formula & system & method & remark & core-level O 1s binding-energy shift (relative to O bonded to C in gaseous Cr(CO)6, after adding the adsorbate-free surface's work function) [eV] & initial-state part of the O 1s shift (relative to O bonded to C in gaseous Cr(CO)6, after adding the adsorbate-free surface's work function) [eV] & final-state (screening) part of the O 1s shift (relative to O bonded to C in gaseous Cr(CO)6, after adding the adsorbate-free surface's work function) [eV] \\
\hline
0.25 ML O(hcp)/Ru(0001)-(2×2) & O atom (in CO; bonded to C) of reacted Cr(CO)6 (split into C5CrO5 (on Ru) and CO (on Ru)), 0.99 nm⁻² coverage & r2SCAN ΔSCF on r2SCAN+rVV10 geometries & not checked against measurements; other products may be lower & -2.96 & -0.46 & -2.50 \\